First-principles data

Within HSE, tetragonal Cs$_{2}$TaOCl$_{5}$ (I4mm, no. 107) is found to have a cell volume per atom of 32 Å³/atom.

Within GGA-PBEsol, InGaNAs (R3m) (-3% biaxial strain in the (0001) plane) is found to have an energy relative to the unstrained structure of 16.59 meV per atom and an average in-plane stress (σ$_{xx}$ + σ$_{yy}$)/2 (tensile > 0) of -4.998 GPa.